First-principles data

Calculations on SnZnHf4N2 (P-6m2) with SevenNet-l3i5 (machine-learned potential) yield an atomic volume of 16.0 Å³/atom.